We ran SevenNet-0 (machine-learned potential) on the cesium silver copper telluride Cs2AgCuTe2 (P-6m2) and found that its shear modulus (Hill average) is 9.39 GPa, its Young's modulus (Hill average) is 24.22 GPa, its elastic constant C11 is 52.94 GPa, its elastic constant C12 is 30.99 GPa, its elastic constant C13 is 4.21 GPa and its elastic constant C33 is 20.24 GPa.
When B2 TiRu (Pm-3m) is calculated with PBEsol+DMFT, the largest lasting moment of a d shell in the paramagnet is 0.043 μB, the largest instantaneous moment of a d shell is 1.555 μB and the mass enhancement of the quasiparticles is 1.115.
We ran HSE06 hybrid DFT on SrMnTeO6 (P312) and found that its bulk modulus is 110 GPa.
When BaGeSi (P213) is calculated with HSE06 hybrid DFT, the calculated smallest direct gap is 0.458 eV.
We ran DFT-LDA on intermetallic MgYRh2Ga2 (P-3m1) and found that its calculated band gap is 0.0 eV.
We ran HSE06 hybrid DFT on Ti2MoGe2Si4 (C222) (+1.5% biaxial strain in the (100) plane) and found that its calculated band gap is 0.0 eV.
When intermetallic Pu2Rh2In (P4/mbm) is calculated with DFT (PBEsol), the magnetic moment is 2.0 μB per atom.
When Sr2CaI6 (C2/m) is calculated with PET-OMat-S+D3(BJ) (machine-learned potential), the volume is 43 Å³ per atom.
We ran DFT (PBEsol) on intermetallic FeCo3Zn4 (P4/mmm) (+1.5% biaxial strain in the (001) plane) and found that its volume is 12 Å³ per atom.
When AuCu3-type PuAl3 (+1.5% biaxial strain in the (001) plane) is calculated with rVV10, the magnetic moment is 0.0 μB per atom.
We ran optB88-vdW on the strontium magnesium gold silicide SrMg2Au2Si2 (R-3m) and found that its density of states within about 0.2 eV of the Fermi level is 0.215 states/eV per atom.
When the niobium carbide Nb2C (P-3m1) (+1.5% biaxial strain in the (10-10) plane) is calculated with AM05, the density of states within about 0.2 eV of the Fermi level is 0.427 states/eV per atom, the mean Fermi velocity is 3.993 10⁵ m/s, the energy relative to the unstrained cell is 4.385 meV/atom and the mean in-plane stress, positive in tension is 4.668 GPa.
When the zirconium titanium arsenide Zr3TiAs4 (P3m1) (at 2.5 GPa) is calculated with PET-OMAD-S (machine-learned potential), the volume is 19 Å³ per atom.
When Ge2TiSe2Te2 (C2/m) is calculated with DFT-LDA (remark: doubtful: it includes the strain energy of another functional's geometry), the formation energy is -0.3 eV per atom.
We ran MACE-MPA-0 (machine-learned potential) on intermetallic YbMn2Pb2 (I4/mmm) (remark: not the ground state) and found that its elastic constant C44 is 20.24 GPa and its Poisson's ratio (Hill average) is 0.412.
When Cs2GeCl3Br (I4mm) is calculated with r2SCAN+D3(BJ), the volume is 35 Å³ per atom.